Computed values

Rb3SrCe2S6 in C2/m was studied in r2SCAN+rVV10, where its sulfur 3p band centre (filled states only, Fermi level at zero) equals -2.24 eV.

La₅BiS₄ in #12 was studied in r2SCAN+rVV10, where its bismuth 6p band centre (filled states only, Fermi level at zero) equals -2.31 eV, its electron occupation of the 3p subshell per sulfur atom equals 4.5 and its sulfur 3p band centre (filled states only, Fermi level at zero) equals -4.59 eV.

Y₈CP₃S₃ in #166 was studied in r²SCAN, where its sulfur 3p band centre (filled states only, Fermi level at zero) equals -5.07 eV.

Within r2SCAN+rVV10, La₄GeSe₃ in #139 is found to have a germanium 4p band centre (filled states only, Fermi level at zero) of -1.64 eV, an electron occupation of the 4p subshell per selenium atom of 4.5 and a selenium 4p band centre (filled states only, Fermi level at zero) of -4.24 eV.